First-principles data

Compound, Space group, Case, Theory, Position of the defect's donor level below E_CBM [eV], Acceptor transition level relative to the valence band maximum [eV], Depth of the defect's deepest level from the nearer band edge [eV], H⁺ interstitial formation energy at the valence band edge [eV]
B5Se2S3, R-3m, H interstitial, "r2SCAN+rVV10, against HSE06's band edges", 1.32, 1.34, 1.32, 1.35